First-principles data

Q: What does r²SCAN give for CoNiRh (I4mm)?
A: The minimum cobalt–nickel bond distance d$_{min}$ is 2.46 angstrom and the minimum cobalt–rhodium bond distance d$_{min}$ is 2.57 angstrom.

Task: estimate the r²SCAN result for CsPt$_{4}$O$_{8}$ (R-3m).
Answer: minimum platinum–oxygen bond distance d$_{min}$ 2.03 angstrom and minimum cesium–oxygen bond distance d$_{min}$ 3.14 angstrom

Q: What does r2SCAN+rVV10 give for La3CBi (Cmmm)?
A: The minimum lanthanum–carbon bond distance d$_{min}$ is 2.53 angstrom and the minimum lanthanum–bismuth bond distance d$_{min}$ is 3.52 angstrom.

Task: estimate the r²SCAN result for Y$_{4}$NiB$_{14}$ (P4/mnc).
Answer: B–B nearest-neighbor distance 1.67 angstrom, minimum nickel–boron bond distance d$_{min}$ 2.16 angstrom and minimum yttrium–boron bond distance d$_{min}$ 2.66 angstrom

Q: What does r²SCAN give for Pu (plutonium) (P2$_{1}$/m)?
A: The Pu–Pu nearest-neighbor distance is 3.17 angstrom.

Q: What does r²SCAN give for HfOsBe4 (F-43m)?
A: The Be–Be nearest-neighbor distance is 2.23 angstrom, the minimum hafnium–beryllium bond distance d$_{min}$ is 2.65 angstrom and the minimum osmium–beryllium bond distance d$_{min}$ is 2.65 angstrom.

Q: What does r²SCAN give for ScRuRhGa (F-43m)?
A: The minimum ruthenium–gallium bond distance d$_{min}$ is 2.68 angstrom, the minimum scandium–rhodium bond distance d$_{min}$ is 2.68 angstrom and the minimum scandium–ruthenium bond distance d$_{min}$ is 2.68 angstrom.

Task: estimate the r2SCAN+rVV10 result for RbAuThS$_{3}$ (Cmcm).
Answer: minimum gold–sulfur bond distance d$_{min}$ 2.44 angstrom, minimum thorium–sulfur bond distance d$_{min}$ 2.80 angstrom and minimum rubidium–sulfur bond distance d$_{min}$ 3.31 angstrom

Task: estimate the r²SCAN result for Ba$_{5}$LaSi$_{6}$ (Pnma).
Answer: Si–Si nearest-neighbor distance 2.40 angstrom, minimum lanthanum–silicon bond distance d$_{min}$ 3.18 angstrom and minimum barium–silicon bond distance d$_{min}$ 3.38 angstrom

Task: estimate the r2SCAN+rVV10 result for Ca$_{4}$S$_{3}$Cl$_{2}$ (C2/m).
Answer: minimum calcium–sulfur bond distance d$_{min}$ 2.73 angstrom and minimum calcium–chlorine bond distance d$_{min}$ 2.80 angstrom

Q: What does r²SCAN give for Sr$_{2}$Ir$_{2}$Ga (C2/c)?
A: The minimum iridium–gallium bond distance d$_{min}$ is 2.57 angstrom and the minimum strontium–iridium bond distance d$_{min}$ is 3.11 angstrom.

Task: estimate the r2SCAN+U+rVV10 result for CsRb2Mn3Cl9 (R-3m).
Answer: minimum manganese–chlorine bond distance d$_{min}$ 2.50 angstrom, minimum cesium–chlorine bond distance d$_{min}$ 3.56 angstrom and minimum rubidium–chlorine bond distance d$_{min}$ 3.57 angstrom

Q: What does r²SCAN give for Nb$_{8}$Co (I4/mmm)?
A: The minimum niobium–cobalt bond distance d$_{min}$ is 2.76 angstrom and the Nb–Nb nearest-neighbor distance is 2.80 angstrom.

Task: estimate the r²SCAN result for CdBe$_{2}$F$_{6}$ (C2/c).
Answer: minimum beryllium–fluorine bond distance d$_{min}$ 1.52 angstrom and minimum cadmium–fluorine bond distance d$_{min}$ 2.14 angstrom

Task: estimate the r²SCAN result for Ti$_{2}$FeCoSb$_{2}$ (P-4m2).
Answer: minimum titanium–cobalt bond distance d$_{min}$ 2.54 angstrom and minimum iron–antimony bond distance d$_{min}$ 2.56 angstrom

Q: What does r²SCAN give for BaPdGe$_{2}$ (R-3m)?
A: The minimum palladium–germanium bond distance d$_{min}$ is 2.60 angstrom and the minimum barium–germanium bond distance d$_{min}$ is 3.35 angstrom.

Q: What does r²SCAN give for TiAgZn$_{2}$ (Fm-3m)?
A: The minimum silver–zinc bond distance d$_{min}$ is 2.71 angstrom and the minimum titanium–zinc bond distance d$_{min}$ is 2.71 angstrom.

Q: What does r²SCAN give for TaNbNiP (P2$_{1}$/m)?
A: The minimum nickel–phosphorus bond distance d$_{min}$ is 2.18 angstrom, the minimum niobium–phosphorus bond distance d$_{min}$ is 2.57 angstrom and the minimum tantalum–nickel bond distance d$_{min}$ is 2.58 angstrom.

Task: estimate the r²SCAN result for Eu$_{3}$(BO$_{3}$)$_{2}$ (C2/c).
Answer: minimum boron–oxygen bond distance d$_{min}$ 1.38 angstrom and minimum europium–oxygen bond distance d$_{min}$ 2.44 angstrom

Q: What does r²SCAN give for Mg$_{14}$ZrSn (Amm2)?
A: The Mg–Mg nearest-neighbor distance is 3.06 angstrom and the minimum zirconium–tin bond distance d$_{min}$ is 3.11 angstrom.

Q: What does r²SCAN give for NaCdInF$_{6}$ (P4$_{2}$nm)?
A: The minimum indium–fluorine bond distance d$_{min}$ is 2.08 angstrom, the minimum cadmium–fluorine bond distance d$_{min}$ is 2.21 angstrom and the minimum sodium–fluorine bond distance d$_{min}$ is 2.24 angstrom.

Q: What does r2SCAN+rVV10 give for Nb$_{2}$VSe$_{2}$S$_{4}$ (P3m1)?
A: The minimum niobium–sulfur bond distance d$_{min}$ is 2.48 angstrom and the minimum vanadium–selenium bond distance d$_{min}$ is 2.49 angstrom.

Task: estimate the r²SCAN result for CsTeF5 (Pnma).
Answer: minimum tellurium–fluorine bond distance d$_{min}$ 1.90 angstrom and minimum cesium–fluorine bond distance d$_{min}$ 3.07 angstrom

Task: estimate the r2SCAN+U result for Cs$_{2}$AgNpI$_{6}$ (P-3m1).
Answer: minimum silver–iodine bond distance d$_{min}$ 3.08 angstrom, minimum neptunium–iodine bond distance d$_{min}$ 3.12 angstrom and minimum cesium–iodine bond distance d$_{min}$ 4.27 angstrom